Calculated properties

r²SCAN+rVV10 run on YGeS [#129] finished: cell volume per atom = 21 Å³ per atom
isotropic Eliashberg theory in PBEsol run on Ta4SiP [#124] finished: isotropic Migdal–Eliashberg critical temperature = 3.3 K
G0W0 from r²SCAN run on Rb2ZrS2F2 [#12], start: r²SCAN finished: minimum direct gap from r²SCAN-based G₀W₀ = 3.64 eV, energy of the minimum direct gap above Eg in r²SCAN-based G₀W₀ = 0.03 eV
r2SCAN run on SnO2 [#87] finished: calculated density = 5.53 g/cc, atomisation energy per atom = 4.74 eV atom⁻¹; vs experiment: SnO2 (P42/mnm): cohesive energy 1381.1 kJ/mol (atomisation enthalpy at 298 K); SnO2 (tetragonal, P42/mnm): density 6950 kg/m³, or 6.95 g/cm³ (293 K)
a learned potential, Reuss's bound at 300 K, on a structure that the potential relaxed and DFT didn't run on YRu2Si2 [#139] finished: MLIP-predicted bulk modulus (Reuss average) at 300 K = 157.4 GPa
crystal optics for second-harmonic generation (r²SCAN's bands, shifted to HSE06's gap) run on LiCdBS3 [#1], wavelength: 1550 finished: walk-off angle along the optimal phase-matching direction at 1550 nm = 5.0 °, birefringence (λ = 1550 nm) = 0.256, shortest phase-matched second-harmonic wavelength = 337 nm
r2SCAN run on Sc2O2Se [#164] finished: calculated density = 4.66 g/cc, formation energy with respect to competing phases = 11 meV/atom, atomisation energy per atom = 6.46 eV atom⁻¹
r2SCAN run on Hf2InC MAX phase finished: calculated density = 11.42 g/cc, atomisation energy per atom = 6.50 eV atom⁻¹, DOS(EF) = 0.23 per eV per atom; vs experiment: density 11.57 g/cm³ (theoretical density from lattice parameters)
HSE06 run on Sr2ZrSi3O10 [#2] finished: computed Eg^dir = 6.16 eV
anisotropic Eliashberg theory in PBEsol run on LiRuP [#129] finished: superconducting critical temperature Tc (anisotropic Migdal–Eliashberg) = 0.0 K
r2SCAN run on half-Heusler ZrRuSb finished: Fermi velocity = 3.27 10⁵ m/s
r²SCAN+rVV10 run on NaLiMg2As2 [#129] finished: E_form = -0.8 eV atom⁻¹
rev-vdW-DF2 run on PbGeS2 [#11] finished: calculated density = 6.02 g/cc
r2SCAN run on CsRuPt3P2 [#38] (remark: the magnetic order is undecided) finished: magnetization M = 0.0 μ_B/atom
r²SCAN, averaged at 300 K run on GaGeP [#31] finished: mean hole effective mass mh* = 0.23 m_0
r2SCAN run on HgSi2O4 [Imma] finished: E_form = -2.5 eV atom⁻¹
PBEsol run on Cr3GeC [#63] finished: modulus of rigidity = 113 GPa, modulus of elasticity in tension = 289 GPa
r²SCAN+rVV10 run on Cs2RbAlAs2 [#72] finished: computed Eg^dir = 0.89 eV
Boltzmann equation in PET-MAD, on a structure that the potential relaxed and DFT didn't run on NaAg(IO3)2 [#14], temperature: 300 finished: average lattice thermal conductivity at 300 K from the Boltzmann transport equation with a machine-learned potential = 0.91 W m⁻¹ K⁻¹, κL along the highest-κL direction (BTE, MLIP, 300 K) = 1.16 W m⁻¹ K⁻¹, MLIP-BTE phonon thermal conductivity at 300 K, minimised over all directions = 0.67 W m⁻¹ K⁻¹, κL anisotropy (max/min) at 300 K from the phonon BTE with an ML potential = 1.73, average isotopically pure lattice thermal conductivity at 300 K (BTE, machine-learning potential) = 0.91 W m⁻¹ K⁻¹, MLIP-predicted mean relative line width of the phonon modes at 300 K from the Peierls-Boltzmann equation = 7.4 %
r2SCAN run on KTlAl2Te4 [#82] finished: magnetization M = 0.0 μ_B/atom
HSE06 run on defect chalcopyrite CdAl2S4 finished: E_form = -1.1 eV atom⁻¹
HSE06 run on Cs4RbAu2Cl3 [#38] finished: computed Eg^dir = 1.79 eV
r2SCAN run on ordered Zr0.5Ti1.5As [#139] finished: intrinsic (phonon-limited) resistivity along the easy transport direction at 300 K = 17.56 μΩ·cm, ratio of the largest to the smallest principal resistivity = 5.01, r2SCAN electron-phonon resistivity at 77 K in the Ziman approximation = 2.55 μΩ·cm, phonon-limited temperature coefficient of resistivity α (r2SCAN, 300 K) = 0.39 % per K, Drude mean free time of electrons at 300 K from the r2SCAN functional = 16.4 fs, intraband plasma energy at the r2SCAN level = 3.53 eV
r²SCAN+rVV10 run on CaThAs2 [#166] finished: average electron effective mass = 0.28 m_0